Relaxed structures from a DFT study of these cases:
- a 2-atom Nb cluster on bare tetragonal W2N(001), of the β-Mo2N type
- a single Nb adatom on bare tetragonal W2N(001), of the β-Mo2N type
- a 3-atom Nb cluster on bare tetragonal W2N(001), of the β-Mo2N type
- a 4-atom Nb cluster on bare tetragonal W2N(001), of the β-Mo2N type
- a 5-atom Nb cluster on bare tetragonal W2N(001), of the β-Mo2N type
- a 6-atom Nb cluster on bare tetragonal W2N(001), of the β-Mo2N type

They can include metastable forms and reference structures, such as a clean host or a free molecule. Learned potentials proposed many of the starting structures, and made any amorphous part.

A slab (N32Nb2W64, net moment 0.4 μB), relaxed in r2SCAN+rVV10 with the first 48 atoms held:
98
Lattice="12.1025 0 0 0 12.1025 0 0 0 24.8" pbc="T T F"
W 3.026 0 2
W 9.077 0 2
W 0 3.026 2
W 6.051 3.026 2
W 3.026 6.051 2
W 9.077 6.051 2
W 0 9.077 2
W 6.051 9.077 2
N 4.538 1.513 2.143
N 10.59 1.513 2.143
N 1.513 4.538 2.143
N 7.564 4.538 2.143
N 4.538 7.564 2.143
N 10.59 7.564 2.143
N 1.513 10.59 2.143
N 7.564 10.59 2.143
W 0 0 2.286
W 6.051 0 2.286
W 3.026 3.026 2.286
W 9.077 3.026 2.286
W 0 6.051 2.286
W 6.051 6.051 2.286
W 3.026 9.077 2.286
W 9.077 9.077 2.286
W 1.513 1.513 3.96
W 7.564 1.513 3.96
W 4.538 4.538 3.96
W 10.59 4.538 3.96
W 1.513 7.564 3.96
W 7.564 7.564 3.96
W 4.538 10.59 3.96
W 10.59 10.59 3.96
N 3.026 0 4.103
N 9.077 0 4.103
N 0 3.026 4.103
N 6.051 3.026 4.103
N 3.026 6.051 4.103
N 9.077 6.051 4.103
N 0 9.077 4.103
N 6.051 9.077 4.103
W 4.538 1.513 4.246
W 10.59 1.513 4.246
W 1.513 4.538 4.246
W 7.564 4.538 4.246
W 4.538 7.564 4.246
W 10.59 7.564 4.246
W 1.513 10.59 4.246
W 7.564 10.59 4.246
W 9.093 3.027 6.034
W 9.006 9.125 6.016
W 6.055 0.018 6.135
N 1.521 1.49 6.071
N 7.574 1.523 6.06
W 3.065 2.986 6.122
N 4.543 4.536 6.068
N 10.598 4.522 6.071
W 12.072 6.038 6.133
W 6.054 6.087 6.137
N 1.502 7.535 6.09
N 7.561 7.571 6.063
W 3.01 9.069 6.138
N 4.532 10.597 6.071
N 10.573 10.582 6.064
W -0.001 12.092 6.15
W 9.082 0.006 6.327
W 0.029 3.004 6.341
W 6.028 2.99 6.324
W 3.064 6.08 6.34
W 0.056 9.121 6.329
W 6.017 9.089 6.342
W 3.032 12.098 6.346
W 9.087 6.038 6.354
W 4.564 1.501 7.979
W 10.575 1.535 7.969
W 1.655 4.437 7.96
W 4.515 7.559 7.996
W 1.516 10.562 7.99
W 7.559 10.603 7.966
W 7.514 1.439 8.07
W 1.497 1.531 8.072
W 4.556 4.537 8.069
W 7.638 4.516 8.056
W 7.551 7.47 8.122
W 1.515 7.676 8.147
W 10.457 7.743 8.058
W 4.554 10.569 8.074
W 10.662 10.67 8.072
N 9.082 2.955 8.169
W 10.594 4.617 8.193
N 0.251 5.845 8.22
N 9.006 9.197 8.192
N 5.983 6.058 8.329
N 0.047 0.028 8.379
N 3.124 2.941 8.387
N 3.05 9.109 8.404
N 6.019 12.075 8.393
Nb 9.045 5.915 9.803
Nb 11.681 6.728 9.945

A slab (N32Nb2W64, net moment 0.5 μB), relaxed in RPBE with the first 48 atoms held:
98
Lattice="12.1025 0 0 0 12.1025 0 0 0 24.8" pbc="T T F"
W 3.026 0 2
W 9.077 0 2
W 0 3.026 2
W 6.051 3.026 2
W 3.026 6.051 2
W 9.077 6.051 2
W 0 9.077 2
W 6.051 9.077 2
N 4.538 1.513 2.143
N 10.59 1.513 2.143
N 1.513 4.538 2.143
N 7.564 4.538 2.143
N 4.538 7.564 2.143
N 10.59 7.564 2.143
N 1.513 10.59 2.143
N 7.564 10.59 2.143
W 0 0 2.286
W 6.051 0 2.286
W 3.026 3.026 2.286
W 9.077 3.026 2.286
W 0 6.051 2.286
W 6.051 6.051 2.286
W 3.026 9.077 2.286
W 9.077 9.077 2.286
W 1.513 1.513 3.96
W 7.564 1.513 3.96
W 4.538 4.538 3.96
W 10.59 4.538 3.96
W 1.513 7.564 3.96
W 7.564 7.564 3.96
W 4.538 10.59 3.96
W 10.59 10.59 3.96
N 3.026 0 4.103
N 9.077 0 4.103
N 0 3.026 4.103
N 6.051 3.026 4.103
N 3.026 6.051 4.103
N 9.077 6.051 4.103
N 0 9.077 4.103
N 6.051 9.077 4.103
W 4.538 1.513 4.246
W 10.59 1.513 4.246
W 1.513 4.538 4.246
W 7.564 4.538 4.246
W 4.538 7.564 4.246
W 10.59 7.564 4.246
W 1.513 10.59 4.246
W 7.564 10.59 4.246
N 1.526 1.502 6.134
N 7.569 1.513 6.133
N 4.545 4.541 6.134
N 10.606 4.527 6.129
W 12.08 6.067 6.103
N 1.508 7.554 6.149
N 7.559 7.566 6.115
W 9.011 9.108 6.133
N 4.533 10.587 6.136
N 10.585 10.587 6.118
W 0.001 0 6.212
W 6.047 0.004 6.201
W 3.038 3.026 6.218
W 9.083 3.031 6.202
W 6.063 6.079 6.205
W 3.014 9.069 6.231
W 3.036 0.003 6.418
W 0.018 3.002 6.41
W 6.047 3.013 6.407
W 9.062 5.998 6.389
W 3.057 6.073 6.42
W 0.076 9.137 6.379
W 6.04 9.085 6.42
W 9.083 12.098 6.402
W 4.563 1.51 8.087
W 10.606 1.5 8.087
W 1.524 4.521 8.083
W 4.541 7.551 8.109
W 10.56 7.61 8.139
W 1.508 10.587 8.099
W 7.561 10.609 8.084
W 1.521 1.535 8.17
W 7.551 1.475 8.169
W 4.523 4.496 8.173
W 10.508 4.452 8.244
W 7.602 4.593 8.182
N 0.08 5.995 8.182
W 7.714 7.494 8.232
W 1.58 7.651 8.231
W 4.564 10.574 8.174
W 10.642 10.581 8.154
N 6.003 6.07 8.418
N 9.049 9.167 8.374
N 0.025 0.002 8.495
N 6.031 -0.001 8.512
N 9.044 2.926 8.455
N 3.057 2.984 8.518
N 3.064 9.123 8.557
Nb 9.146 6 10.125
Nb 11.573 6.418 10.162

A slab (N32Nb3W64), relaxed in PBEsol with the first 48 atoms held:
99
Lattice="12.1025 0 0 0 12.1025 0 0 0 24.8" pbc="T T F"
W 3.026 0 2
W 9.077 0 2
W 0 3.026 2
W 6.051 3.026 2
W 3.026 6.051 2
W 9.077 6.051 2
W 0 9.077 2
W 6.051 9.077 2
N 4.538 1.513 2.143
N 10.59 1.513 2.143
N 1.513 4.538 2.143
N 7.564 4.538 2.143
N 4.538 7.564 2.143
N 10.59 7.564 2.143
N 1.513 10.59 2.143
N 7.564 10.59 2.143
W 0 0 2.286
W 6.051 0 2.286
W 3.026 3.026 2.286
W 9.077 3.026 2.286
W 0 6.051 2.286
W 6.051 6.051 2.286
W 3.026 9.077 2.286
W 9.077 9.077 2.286
W 1.513 1.513 3.96
W 7.564 1.513 3.96
W 4.538 4.538 3.96
W 10.59 4.538 3.96
W 1.513 7.564 3.96
W 7.564 7.564 3.96
W 4.538 10.59 3.96
W 10.59 10.59 3.96
N 3.026 0 4.103
N 9.077 0 4.103
N 0 3.026 4.103
N 6.051 3.026 4.103
N 3.026 6.051 4.103
N 9.077 6.051 4.103
N 0 9.077 4.103
N 6.051 9.077 4.103
W 4.538 1.513 4.246
W 10.59 1.513 4.246
W 1.513 4.538 4.246
W 7.564 4.538 4.246
W 4.538 7.564 4.246
W 10.59 7.564 4.246
W 1.513 10.59 4.246
W 7.564 10.59 4.246
W 12.099 0.003 5.972
W 6.05 0.04 6.115
N 1.516 1.516 6.074
N 7.563 1.515 6.058
W 3.032 3.034 6.148
W 9.024 3.055 6.089
N 4.538 4.538 6.063
N 10.596 4.533 6.053
W 0.041 6.048 6.122
W 6.049 6.052 6.11
N 1.52 7.559 6.06
N 7.556 7.557 6.057
W 3.057 9.024 6.094
W 9.052 9.051 6.083
N 4.533 10.594 6.052
N 10.586 10.589 6.103
W 3.107 0.093 6.293
W 6.059 3.047 6.325
W 0.095 3.102 6.295
W 9.065 6.024 6.305
W 3.049 6.06 6.328
W 6.021 9.061 6.307
W 12.092 9.053 6.333
W 9.059 12.089 6.348
N 0.188 0.197 7.967
W 4.554 1.517 7.999
W 10.616 1.524 8.026
W 1.52 4.546 8.001
W 10.601 4.525 8.046
W 7.577 4.564 7.979
W 10.632 7.498 8.045
W 4.561 7.578 7.982
W 1.493 10.619 8.019
W 4.524 10.605 8.047
W 7.649 1.499 8.101
W 1.678 1.67 8.118
W 4.571 4.564 8.058
W 7.51 7.504 8.05
W 1.481 7.635 8.104
W 7.509 10.632 8.05
W 10.346 10.3 8.166
N 6.009 0.043 8.293
N 9.054 3.101 8.268
N 0.042 6 8.303
N 8.93 8.913 8.272
N 3.097 9.056 8.265
N 3.136 3.132 8.418
N 6.036 6.035 8.354
Nb 9.299 12.059 9.733
Nb 0.062 9.367 9.755
Nb 11.945 12.071 9.931

A slab (N32Nb3W64), relaxed in PBEsol with the first 48 atoms held:
99
Lattice="12.1025 0 0 0 12.1025 0 0 0 24.8" pbc="T T F"
W 3.026 0 2
W 9.077 0 2
W 0 3.026 2
W 6.051 3.026 2
W 3.026 6.051 2
W 9.077 6.051 2
W 0 9.077 2
W 6.051 9.077 2
N 4.538 1.513 2.143
N 10.59 1.513 2.143
N 1.513 4.538 2.143
N 7.564 4.538 2.143
N 4.538 7.564 2.143
N 10.59 7.564 2.143
N 1.513 10.59 2.143
N 7.564 10.59 2.143
W 0 0 2.286
W 6.051 0 2.286
W 3.026 3.026 2.286
W 9.077 3.026 2.286
W 0 6.051 2.286
W 6.051 6.051 2.286
W 3.026 9.077 2.286
W 9.077 9.077 2.286
W 1.513 1.513 3.96
W 7.564 1.513 3.96
W 4.538 4.538 3.96
W 10.59 4.538 3.96
W 1.513 7.564 3.96
W 7.564 7.564 3.96
W 4.538 10.59 3.96
W 10.59 10.59 3.96
N 3.026 0 4.103
N 9.077 0 4.103
N 0 3.026 4.103
N 6.051 3.026 4.103
N 3.026 6.051 4.103
N 9.077 6.051 4.103
N 0 9.077 4.103
N 6.051 9.077 4.103
W 4.538 1.513 4.246
W 10.59 1.513 4.246
W 1.513 4.538 4.246
W 7.564 4.538 4.246
W 4.538 7.564 4.246
W 10.59 7.564 4.246
W 1.513 10.59 4.246
W 7.564 10.59 4.246
W 5.986 0.065 5.993
W 9.1 9.053 5.984
N 1.512 1.514 6.061
N 7.557 1.512 6.066
W 3.013 3.039 6.125
N 4.537 4.539 6.061
N 10.593 4.529 6.063
W 0.038 6.013 6.119
W 6.056 6.049 6.134
N 1.523 7.561 6.063
N 7.575 7.558 6.082
N 4.538 10.597 6.066
N 10.595 10.578 6.082
W 0.002 12.099 6.134
W 9.062 3.015 6.155
W 3.035 9.092 6.155
W 9.169 0.079 6.289
W 0.017 3.036 6.325
W 6.06 3.04 6.323
W 3.015 6.034 6.325
W 9.054 6.026 6.322
W 5.972 8.985 6.288
W 0.025 9.1 6.322
W 3.011 12.094 6.322
W 7.476 10.676 7.949
W 4.528 1.524 7.959
W 10.557 1.472 8.046
W 1.528 4.523 7.986
W 7.565 4.535 7.998
W 10.652 7.502 7.96
W 4.579 7.597 8.046
N 9.197 8.958 8.005
W 1.515 10.589 7.998
N 5.977 0.075 8.078
W 1.541 1.512 8.059
W 7.679 1.52 8.114
W 4.54 4.511 8.059
W 10.6 4.566 8.054
W 1.485 7.555 8.054
W 4.531 10.475 8.114
W 7.42 7.571 8.164
W 10.586 10.733 8.164
N 0.061 0.035 8.333
N 3.016 3.036 8.341
N 9.109 3.085 8.345
N 0.058 5.993 8.349
N 6.018 5.991 8.333
N 2.966 9.045 8.345
Nb 6.491 9.467 9.949
Nb 9.025 9.145 10.011
Nb 8.684 11.661 9.952

A slab (N32Nb3W64), relaxed in PBEsol with the first 48 atoms held:
99
Lattice="12.1025 0 0 0 12.1025 0 0 0 24.8" pbc="T T F"
W 3.026 0 2
W 9.077 0 2
W 0 3.026 2
W 6.051 3.026 2
W 3.026 6.051 2
W 9.077 6.051 2
W 0 9.077 2
W 6.051 9.077 2
N 4.538 1.513 2.143
N 10.59 1.513 2.143
N 1.513 4.538 2.143
N 7.564 4.538 2.143
N 4.538 7.564 2.143
N 10.59 7.564 2.143
N 1.513 10.59 2.143
N 7.564 10.59 2.143
W 0 0 2.286
W 6.051 0 2.286
W 3.026 3.026 2.286
W 9.077 3.026 2.286
W 0 6.051 2.286
W 6.051 6.051 2.286
W 3.026 9.077 2.286
W 9.077 9.077 2.286
W 1.513 1.513 3.96
W 7.564 1.513 3.96
W 4.538 4.538 3.96
W 10.59 4.538 3.96
W 1.513 7.564 3.96
W 7.564 7.564 3.96
W 4.538 10.59 3.96
W 10.59 10.59 3.96
N 3.026 0 4.103
N 9.077 0 4.103
N 0 3.026 4.103
N 6.051 3.026 4.103
N 3.026 6.051 4.103
N 9.077 6.051 4.103
N 0 9.077 4.103
N 6.051 9.077 4.103
W 4.538 1.513 4.246
W 10.59 1.513 4.246
W 1.513 4.538 4.246
W 7.564 4.538 4.246
W 4.538 7.564 4.246
W 10.59 7.564 4.246
W 1.513 10.59 4.246
W 7.564 10.59 4.246
W 6.051 6.05 5.95
W 0.001 0.001 6.1
W 6.011 0.001 6.12
N 1.512 1.513 6.062
N 7.558 1.518 6.051
W 3.018 3.018 6.147
W 9.126 2.999 6.082
N 4.535 4.536 6.076
N 10.59 4.534 6.055
W 0 6.011 6.12
N 1.518 7.558 6.051
N 7.56 7.56 6.117
W 2.999 9.125 6.083
W 9.103 9.103 6.089
N 4.534 10.59 6.056
N 10.596 10.596 6.056
W 9.088 0.024 6.308
W 5.953 2.945 6.292
W 12.093 3.002 6.327
W 2.944 5.954 6.292
W 0.024 9.089 6.308
W 3.002 12.093 6.327
W 9.102 6.067 6.351
W 6.067 9.102 6.35
N 5.859 5.858 7.944
W 4.533 1.506 8
W 7.547 1.524 8.044
W 10.573 1.491 7.973
W 1.505 4.532 8
W 7.527 4.535 8.013
W 1.524 7.547 8.044
W 4.537 7.527 8.013
W 10.657 7.529 8.047
W 1.491 10.572 7.973
W 10.649 10.649 8.048
W 7.529 10.657 8.046
W 1.482 1.482 8.057
W 4.375 4.376 8.122
W 10.532 4.564 8.099
W 4.564 10.533 8.099
W 7.843 7.845 8.174
N 0.016 0.016 8.346
N 6.009 0.048 8.302
N 9.101 2.952 8.252
N 0.047 6.009 8.302
N 2.952 9.101 8.252
N 9.239 9.239 8.287
N 2.915 2.916 8.419
Nb 8.81 5.996 9.72
Nb 5.994 8.81 9.719
Nb 6.147 6.142 9.914

A slab (N32Nb3W64), relaxed in PBEsol with the first 48 atoms held:
99
Lattice="12.1025 0 0 0 12.1025 0 0 0 24.8" pbc="T T F"
W 3.026 0 2
W 9.077 0 2
W 0 3.026 2
W 6.051 3.026 2
W 3.026 6.051 2
W 9.077 6.051 2
W 0 9.077 2
W 6.051 9.077 2
N 4.538 1.513 2.143
N 10.59 1.513 2.143
N 1.513 4.538 2.143
N 7.564 4.538 2.143
N 4.538 7.564 2.143
N 10.59 7.564 2.143
N 1.513 10.59 2.143
N 7.564 10.59 2.143
W 0 0 2.286
W 6.051 0 2.286
W 3.026 3.026 2.286
W 9.077 3.026 2.286
W 0 6.051 2.286
W 6.051 6.051 2.286
W 3.026 9.077 2.286
W 9.077 9.077 2.286
W 1.513 1.513 3.96
W 7.564 1.513 3.96
W 4.538 4.538 3.96
W 10.59 4.538 3.96
W 1.513 7.564 3.96
W 7.564 7.564 3.96
W 4.538 10.59 3.96
W 10.59 10.59 3.96
N 3.026 0 4.103
N 9.077 0 4.103
N 0 3.026 4.103
N 6.051 3.026 4.103
N 3.026 6.051 4.103
N 9.077 6.051 4.103
N 0 9.077 4.103
N 6.051 9.077 4.103
W 4.538 1.513 4.246
W 10.59 1.513 4.246
W 1.513 4.538 4.246
W 7.564 4.538 4.246
W 4.538 7.564 4.246
W 10.59 7.564 4.246
W 1.513 10.59 4.246
W 7.564 10.59 4.246
W 0.017 6.035 6.004
W 9.016 9.137 5.967
W 6.043 0.008 6.123
N 1.515 1.503 6.065
N 7.563 1.513 6.061
W 3.06 2.991 6.112
W 9.081 3.025 6.127
N 4.548 4.536 6.065
N 10.601 4.531 6.082
N 1.52 7.553 6.082
N 7.565 7.574 6.073
W 3.027 9.073 6.128
N 4.538 10.591 6.061
N 10.58 10.589 6.073
W 6.06 6.062 6.158
W 12.092 12.094 6.158
W 3.042 0.006 6.325
W 9.091 0.017 6.323
W 6.045 3.009 6.325
W 12.085 3.004 6.323
W 9.001 5.966 6.29
W 3.047 6.069 6.323
W 6.035 9.062 6.323
W 0.086 9.152 6.29
W 7.558 10.596 7.949
W 4.556 1.495 7.978
W 10.587 1.516 7.994
W 1.587 4.465 7.961
W 7.612 4.563 8.043
N 0.145 5.906 8.024
W 4.535 7.567 7.994
W 10.473 7.68 7.951
W 1.488 10.542 8.043
W 1.526 1.536 8.056
W 7.562 1.479 8.057
W 4.515 4.526 8.056
W 7.528 7.427 8.121
N 8.999 9.155 8.052
W 4.572 10.592 8.057
W 10.727 10.626 8.121
W 10.445 4.557 8.168
W 1.496 7.709 8.168
N 6.044 0.008 8.345
N 9.045 2.966 8.325
N 3.086 9.109 8.326
N 0.042 0.071 8.356
N 3.093 2.958 8.352
N 5.98 6.01 8.356
Nb 9.505 6.441 9.943
Nb 11.712 8.648 9.944
Nb 12.036 6.123 10.016

A slab (N32Nb3W64), relaxed in PBEsol with the first 48 atoms held:
99
Lattice="12.1025 0 0 0 12.1025 0 0 0 24.8" pbc="T T F"
W 3.026 0 2
W 9.077 0 2
W 0 3.026 2
W 6.051 3.026 2
W 3.026 6.051 2
W 9.077 6.051 2
W 0 9.077 2
W 6.051 9.077 2
N 4.538 1.513 2.143
N 10.59 1.513 2.143
N 1.513 4.538 2.143
N 7.564 4.538 2.143
N 4.538 7.564 2.143
N 10.59 7.564 2.143
N 1.513 10.59 2.143
N 7.564 10.59 2.143
W 0 0 2.286
W 6.051 0 2.286
W 3.026 3.026 2.286
W 9.077 3.026 2.286
W 0 6.051 2.286
W 6.051 6.051 2.286
W 3.026 9.077 2.286
W 9.077 9.077 2.286
W 1.513 1.513 3.96
W 7.564 1.513 3.96
W 4.538 4.538 3.96
W 10.59 4.538 3.96
W 1.513 7.564 3.96
W 7.564 7.564 3.96
W 4.538 10.59 3.96
W 10.59 10.59 3.96
N 3.026 0 4.103
N 9.077 0 4.103
N 0 3.026 4.103
N 6.051 3.026 4.103
N 3.026 6.051 4.103
N 9.077 6.051 4.103
N 0 9.077 4.103
N 6.051 9.077 4.103
W 4.538 1.513 4.246
W 10.59 1.513 4.246
W 1.513 4.538 4.246
W 7.564 4.538 4.246
W 4.538 7.564 4.246
W 10.59 7.564 4.246
W 1.513 10.59 4.246
W 7.564 10.59 4.246
N 4.54 4.544 6.04
N 10.565 4.52 6.048
W 0.053 5.998 6.03
W 6.045 6.059 6.037
N 4.526 10.598 6.048
W 5.99 0.041 6.06
N 1.514 1.506 6.05
N 7.55 1.523 6.064
W 3.024 3.003 6.122
N 1.513 7.551 6.053
N 7.567 7.566 6.131
W 3.035 9.083 6.118
W 9.108 9.07 6.075
N 10.594 10.595 6.065
W 0.008 12.048 6.07
W 9.066 3.037 6.248
W 9.026 0.004 6.309
W 0.016 3.03 6.297
W 5.967 2.979 6.301
W 3.043 6.058 6.296
W 6.04 9.059 6.328
W 0.066 9.151 6.298
W 2.988 12.079 6.326
W 9.029 6.018 6.376
W 1.544 4.535 7.945
W 1.459 1.516 8.044
W 4.487 1.468 7.962
W 10.62 1.493 7.964
W 4.413 4.467 8.04
W 4.574 7.511 7.955
W 10.757 7.539 7.956
W 1.598 7.62 8.048
W 1.468 10.605 7.988
W 4.5 10.551 8.041
W 7.51 10.679 7.957
W 7.446 1.554 8.117
W 7.396 4.528 8.112
W 10.721 4.668 8.101
W 10.486 10.529 8.124
N 5.934 6.016 8.165
N 0.192 6.062 8.223
W 7.887 7.89 8.212
N 5.978 0.009 8.29
N 2.975 2.947 8.347
N 3.045 9.1 8.337
N 12.064 12.027 8.279
N 8.621 9.696 9.179
N 7.596 2.989 9.44
Nb 9.015 5.988 9.647
Nb 9.52 2.977 9.722
Nb 9.947 8.537 10.057

A slab (N32Nb3W64, net moment 0.2 μB), relaxed in r2SCAN+rVV10 with the first 48 atoms held:
99
Lattice="12.1025 0 0 0 12.1025 0 0 0 24.8" pbc="T T F"
W 3.026 0 2
W 9.077 0 2
W 0 3.026 2
W 6.051 3.026 2
W 3.026 6.051 2
W 9.077 6.051 2
W 0 9.077 2
W 6.051 9.077 2
N 4.538 1.513 2.143
N 10.59 1.513 2.143
N 1.513 4.538 2.143
N 7.564 4.538 2.143
N 4.538 7.564 2.143
N 10.59 7.564 2.143
N 1.513 10.59 2.143
N 7.564 10.59 2.143
W 0 0 2.286
W 6.051 0 2.286
W 3.026 3.026 2.286
W 9.077 3.026 2.286
W 0 6.051 2.286
W 6.051 6.051 2.286
W 3.026 9.077 2.286
W 9.077 9.077 2.286
W 1.513 1.513 3.96
W 7.564 1.513 3.96
W 4.538 4.538 3.96
W 10.59 4.538 3.96
W 1.513 7.564 3.96
W 7.564 7.564 3.96
W 4.538 10.59 3.96
W 10.59 10.59 3.96
N 3.026 0 4.103
N 9.077 0 4.103
N 0 3.026 4.103
N 6.051 3.026 4.103
N 3.026 6.051 4.103
N 9.077 6.051 4.103
N 0 9.077 4.103
N 6.051 9.077 4.103
W 4.538 1.513 4.246
W 10.59 1.513 4.246
W 1.513 4.538 4.246
W 7.564 4.538 4.246
W 4.538 7.564 4.246
W 10.59 7.564 4.246
W 1.513 10.59 4.246
W 7.564 10.59 4.246
W 6.047 6.047 5.928
W 0.003 0.003 6.101
W 6.006 0.001 6.122
N 1.515 1.515 6.064
N 7.563 1.519 6.053
W 3.021 3.021 6.147
W 9.138 2.993 6.059
N 4.538 4.538 6.077
N 10.595 4.53 6.059
W 0.001 6.005 6.122
N 7.548 7.548 6.13
N 1.519 7.563 6.053
W 2.993 9.138 6.059
W 9.095 9.095 6.096
N 4.53 10.595 6.059
N 10.591 10.591 6.063
W 9.108 0.042 6.32
W 5.943 2.933 6.308
W 12.098 2.997 6.347
W 2.933 5.944 6.308
W 0.042 9.108 6.32
W 2.997 12.098 6.347
W 9.112 6.072 6.365
W 6.072 9.112 6.365
N 5.859 5.859 7.933
W 4.538 1.513 8.008
W 10.569 1.5 7.981
W 1.512 4.538 8.008
W 7.55 4.563 8.03
W 4.563 7.55 8.03
W 10.66 7.53 8.047
W 1.5 10.569 7.981
W 7.53 10.661 8.048
W 1.481 1.481 8.068
W 7.538 1.529 8.052
W 4.371 4.372 8.14
W 10.523 4.588 8.122
W 1.529 7.538 8.052
W 4.588 10.523 8.122
W 10.651 10.651 8.058
N 9.103 2.957 8.234
W 7.839 7.84 8.2
N 2.957 9.103 8.234
N 6.006 0.054 8.328
N 0.053 6.007 8.328
N 9.24 9.241 8.312
N 0.017 0.018 8.374
N 2.908 2.908 8.452
Nb 8.801 6.004 9.785
Nb 6.003 8.8 9.785
Nb 6.09 6.088 9.935

A slab (N32Nb3W64, net moment 0.9 μB), relaxed in RPBE with the first 48 atoms held:
99
Lattice="12.1025 0 0 0 12.1025 0 0 0 24.8" pbc="T T F"
W 3.026 0 2
W 9.077 0 2
W 0 3.026 2
W 6.051 3.026 2
W 3.026 6.051 2
W 9.077 6.051 2
W 0 9.077 2
W 6.051 9.077 2
N 4.538 1.513 2.143
N 10.59 1.513 2.143
N 1.513 4.538 2.143
N 7.564 4.538 2.143
N 4.538 7.564 2.143
N 10.59 7.564 2.143
N 1.513 10.59 2.143
N 7.564 10.59 2.143
W 0 0 2.286
W 6.051 0 2.286
W 3.026 3.026 2.286
W 9.077 3.026 2.286
W 0 6.051 2.286
W 6.051 6.051 2.286
W 3.026 9.077 2.286
W 9.077 9.077 2.286
W 1.513 1.513 3.96
W 7.564 1.513 3.96
W 4.538 4.538 3.96
W 10.59 4.538 3.96
W 1.513 7.564 3.96
W 7.564 7.564 3.96
W 4.538 10.59 3.96
W 10.59 10.59 3.96
N 3.026 0 4.103
N 9.077 0 4.103
N 0 3.026 4.103
N 6.051 3.026 4.103
N 3.026 6.051 4.103
N 9.077 6.051 4.103
N 0 9.077 4.103
N 6.051 9.077 4.103
W 4.538 1.513 4.246
W 10.59 1.513 4.246
W 1.513 4.538 4.246
W 7.564 4.538 4.246
W 4.538 7.564 4.246
W 10.59 7.564 4.246
W 1.513 10.59 4.246
W 7.564 10.59 4.246
W 6.052 6.052 6.016
N 1.515 1.515 6.123
N 7.558 1.512 6.113
N 4.542 4.541 6.134
N 10.59 4.53 6.123
N 1.512 7.558 6.113
N 4.53 10.59 6.123
N 10.594 10.594 6.117
W 0.003 0.003 6.175
W 3.02 3.02 6.211
W 9.125 3.003 6.154
W 12.096 6.016 6.205
N 7.56 7.56 6.158
W 3.003 9.125 6.154
W 9.089 9.089 6.168
W 6.016 12.096 6.205
W 9.097 0.028 6.39
W 5.966 2.952 6.376
W 12.093 3.003 6.418
W 2.952 5.966 6.376
W 9.109 6.074 6.421
W 0.028 9.097 6.39
W 6.074 9.109 6.421
W 3.003 12.093 6.418
W 4.53 1.507 8.107
W 7.543 1.524 8.145
W 10.574 1.492 8.087
W 1.507 4.53 8.107
N 5.881 5.881 8.058
W 1.524 7.543 8.145
W 1.493 10.574 8.087
W 1.484 1.484 8.165
W 4.378 4.378 8.232
W 7.553 4.566 8.156
W 10.522 4.59 8.217
W 10.636 7.525 8.157
W 4.566 7.553 8.156
W 4.59 10.522 8.217
W 7.525 10.636 8.157
W 10.638 10.638 8.15
W 7.783 7.783 8.299
N 9.104 2.957 8.388
N 2.957 9.104 8.388
N 9.206 9.206 8.406
N 0.009 0.009 8.512
N 6.014 0.052 8.463
N 0.052 6.014 8.463
N 2.918 2.918 8.589
Nb 8.76 6.034 9.983
Nb 6.034 8.76 9.983
Nb 6.074 6.074 10.103

A slab (N32Nb4W64), relaxed in PBEsol with the first 48 atoms held:
100
Lattice="12.1025 0 0 0 12.1025 0 0 0 24.8" pbc="T T F"
W 3.026 0 2
W 9.077 0 2
W 0 3.026 2
W 6.051 3.026 2
W 3.026 6.051 2
W 9.077 6.051 2
W 0 9.077 2
W 6.051 9.077 2
N 4.538 1.513 2.143
N 10.59 1.513 2.143
N 1.513 4.538 2.143
N 7.564 4.538 2.143
N 4.538 7.564 2.143
N 10.59 7.564 2.143
N 1.513 10.59 2.143
N 7.564 10.59 2.143
W 0 0 2.286
W 6.051 0 2.286
W 3.026 3.026 2.286
W 9.077 3.026 2.286
W 0 6.051 2.286
W 6.051 6.051 2.286
W 3.026 9.077 2.286
W 9.077 9.077 2.286
W 1.513 1.513 3.96
W 7.564 1.513 3.96
W 4.538 4.538 3.96
W 10.59 4.538 3.96
W 1.513 7.564 3.96
W 7.564 7.564 3.96
W 4.538 10.59 3.96
W 10.59 10.59 3.96
N 3.026 0 4.103
N 9.077 0 4.103
N 0 3.026 4.103
N 6.051 3.026 4.103
N 3.026 6.051 4.103
N 9.077 6.051 4.103
N 0 9.077 4.103
N 6.051 9.077 4.103
W 4.538 1.513 4.246
W 10.59 1.513 4.246
W 1.513 4.538 4.246
W 7.564 4.538 4.246
W 4.538 7.564 4.246
W 10.59 7.564 4.246
W 1.513 10.59 4.246
W 7.564 10.59 4.246
W 3.07 2.981 5.923
W 12.058 6.096 5.923
N 1.519 1.519 6.094
N 7.559 1.512 6.056
W 9.066 3.024 6.13
N 4.533 4.534 6.094
N 10.596 4.544 6.094
W 6.062 6.053 6.131
N 1.507 7.558 6.094
N 7.569 7.565 6.055
W 3.028 9.088 6.129
W 9.056 9.098 6.101
N 4.539 10.594 6.055
N 10.589 10.585 6.055
W 6.072 12.082 6.101
W 12.1 12.091 6.129
W 11.999 2.921 6.293
W 6.074 3.069 6.328
W 9.054 6.008 6.328
W 3.13 6.156 6.293
W 0.043 9.099 6.328
W 6.077 9.102 6.323
W 2.983 12.081 6.328
W 9.052 12.077 6.323
N 3.066 2.987 7.947
W 1.513 4.538 7.907
N 12.063 6.09 7.947
W 4.571 1.48 7.984
W 7.564 4.538 8.002
W 10.557 7.597 7.984
W 1.513 10.589 8.001
W 7.564 10.589 7.984
W 7.527 1.51 8.051
W 10.629 1.551 8.061
W 4.5 7.526 8.06
W 7.602 7.567 8.05
W 4.542 10.629 8.051
W 10.587 10.551 8.051
W 1.39 1.51 8.165
W 10.589 4.414 8.165
W 4.539 4.663 8.164
W 1.636 7.566 8.165
N 9.007 2.986 8.33
N 6.122 6.091 8.33
N 3.065 9.147 8.328
N 9.048 9.106 8.332
N 12.063 12.033 8.328
N 6.081 12.073 8.333
Nb 2.995 3.042 9.975
Nb 0.355 3.381 9.953
Nb 2.669 5.694 9.953
Nb 0.027 6.033 9.974
